formula  symmetry  theory  bulk modulus [GPa]
monoclinic AlCaGeN₃  Cc, #9  r2SCAN+rVV10  167
hexagonal MoNaO₂  P6₃mc, #186  r2SCAN+U  100
orthorhombic AlZnRb₂As₂Br  Cmme, #67  DFT (r2SCAN)  28
orthorhombic Ga₄Ru₄Ge₄Si  Cmce, #64  DFT (r2SCAN)  162
monoclinic La₂Si₂As₂P₃H  P2₁, #4  DFT (r2SCAN)  66
monoclinic NiMg₄O₅  C2/m, #12  r2SCAN+U  175
orthorhombic CdK₂SiSe₄  Pca2₁, #29  r2SCAN+rVV10  25
α-cesium monoantimonide  -  DFT (r2SCAN)  12
rhombohedral B₂O₃NH₃  R3, #146  DFT (r2SCAN)  71
rhombohedral NiTiO₃ (nickel(II) titanate)  R3c, #161  r2SCAN+U  198
cubic AlTc₂Ti  Fm3̄m, #225  DFT (r2SCAN)  209
tetragonal TlSb₂O₆  P4₂/mnm, #136  DFT (r2SCAN)  173